DFT results

potassium arsenite [#57] / r2SCAN+rVV10 / mass per unit volume 3.50 g cm⁻³ / decomposition energy ΔE_d (compound minus competing phases) -53 meV per atom / E_coh 4.13 eV atom⁻¹
CdMnO2 [#166] / r2SCAN+U / ΔH_f -1.64 eV atom⁻¹
LiHfAs2 [R-3m], no spin / r²SCAN / volume 20.3 Å^3/atom
Y2Cr2O7 [I41/a] / r2SCAN+U / volume 11.2 Å^3/atom
barium metatantalate [#225] / r²SCAN / volume 14.1 Å^3/atom
V2SiS4 [Fd-3m] / r²SCAN / magnetic moment 0.00 μ_B/atom
beta-tellurium trioxide / AFQMC on cohesion (against r2SCAN+rVV10) / AFQMC correction to the cohesive energy -0.23 eV atom⁻¹
Ca7Ge [#63] / PBE / ΔH_f -0.18 eV atom⁻¹